Calculated properties

Task: estimate the GAM result for K4InBr5 (space group I4/m).
Answer: electron effective mass 0.54 m_e

Q: What does DFT-r2SCAN give for In4GaP5 (space group I-4)?
A: The electron effective mass is 0.08 m_e.

Q: What does DFT-r2SCAN give for PbCdSSe (space group P3m1) (remark: doubtful)?
A: The electron effective mass is 0.24 m_e.

Task: estimate the DFT (LDA) result for AgAlSiS4 (space group I-4).
Answer: electron effective mass 0.29 m_e